First-principles data

CuAl3 (R-3m) (+1.5% biaxial strain in the (11-20) plane) was studied in DFT (PBE), where its cell parameter along the c axis equals 26.54 Å, its ρ equals 3.895 g/cm3, its average nearest-neighbor distance equals 2.666 Å, its distance from copper to the closest atom in its first coordination shell equals 2.623 Å and its d_max from Cu to its first coordination shell equals 2.856 Å. Within DFT (PBEsol), HfO₆Pb₂Ti (P4/mmm) is found to have a theoretical band-gap energy of 1.6 eV. Within GFN1-xTB (tight binding), TiO2(B) (C2/m) (-3% uniaxial strain along [010]) is found to have a harmonic mean of the directional hole effective masses of 2.817 m0, a strain-induced change in total energy of 5.553 meV per atom and a uniaxial stress σ (positive in tension) of -5.727 GPa. As measured, unstrained TiO2 (anatase, I41/amd) has a hole mass of 0.8 m_e. PW (P6̄m2) (uniaxially strained by -2% along [112̄0]) was studied in DFT (PBE), where its a-axis length equals 3.244 Å, its cell parameter along the c axis equals 3.229 Å, its ρ equals 12.28 g/cm3, its average nearest-neighbor distance equals 2.460 Å, its distance from tungsten to the closest atom in its first coordination shell equals 2.460 Å and its d_max from W to its first coordination shell equals 2.471 Å. In experiments on unstrained PW (MnP-type, Pnma), the density is 12.3 g/cm³. Within HSE06@PBE, AsIn₅P₄ (I4̄) (P = 2 GPa) is found to have a theoretical band-gap energy of 1.1 eV. AgFeMnO₄ (Imma) was studied in PET-OMat-S (machine-learned potential) (remark: not the ground state), where its bulk modulus B0 equals 133 GPa. Within PBE+D3(BJ), HfSe₆TaV (P3m1) is found to have a net magnetic moment μ of 0.1 μ_B/atom. Pt₄SrZr (F4̄3m) was studied in PET-OMat-S (machine-learned potential), where its formation energy equals -0.7 eV per atom.